hexagonal nickel monotelluride was studied in PBE (remark: doubtful), where its mean Fermi speed equals 4.420 10⁵ m/s.

Within PBEsol, beta1-trinickel silicide is found to have a mean Fermi speed of 1.663 10⁵ m/s, a direction-averaged Drude plasma frequency of 1.845 eV and a direction-averaged ρλ of 24.23 10⁻¹⁶ Ω m².

Within LDA, L10 CuNi (P4/mmm, no. 123) is found to have a mean Fermi speed of 3.096 10⁵ m/s.

L11 CuPt (R3̄m, no. 166) (biaxial ε∥ = +1%, (0001) plane) was studied in PBE, where its mean Fermi speed equals 6.924 10⁵ m/s and its energy relative to the unstrained structure equals 2.433 meV/atom.

Within LDA, Cu₂AgNi (P4/mmm, no. 123) (remark: doubtful) is found to have a mean Fermi speed of 4.775 10⁵ m/s.

Within WC, α-ditantalum carbide (P3̄m1, no. 164) (remark: doubtful) is found to have a mean Fermi speed of 4.018 10⁵ m/s.

B2 CuPd (Pm3̄m, no. 221) (biaxial ε∥ = +3%, (110) plane) was studied in LDA, where its mean Fermi speed equals 3.840 10⁵ m/s.

hcp lanthanum metal (8 GPa) was studied in WC, where its mean Fermi speed equals 4.592 10⁵ m/s.

Within PBEsol+SOC, barium metal-I (6 GPa) (remark: doubtful) is found to have a mean Fermi speed of 4.554 10⁵ m/s.

Within PBEsol, β-lithium aluminide (20 GPa) is found to have a mean Fermi speed of 5.041 10⁵ m/s, a direction-averaged Drude plasma frequency of 2.930 eV and a direction-averaged ρλ of 30.54 10⁻¹⁶ Ω m².

Within PBE, vanadium hemicarbide (V₂C) (P3̄m1, no. 164) (remark: doubtful) is found to have a mean Fermi speed of 1.959 10⁵ m/s.

B19 PtMo was studied in vdW-DF, where its mean Fermi speed equals 3.541 10⁵ m/s.